First-principles data

compound & system & method & remark & result \\
\hline
ZB indium(III) phosphide & N_P–V_P center, charge -1, C1 symmetry, local vibrational mode: the highest of 3 & HSE06 at r2SCAN's lattice & - & harmonic wavenumber (64-site cell, one k-point) 471 cm-1 \\
α-quartz germanium oxide & Si_Ge–Si_Ge center, charge 0, C1 symmetry, local vibrational mode: the 13th highest of 16, in a phonon gap & r²SCAN & its lab check passed, but had no case like this & harmonic wavenumber 404 cm-1; harmonic wavenumber (³⁰Si in place of ²⁸Si at both of the defect's Si) 402 cm-1 \\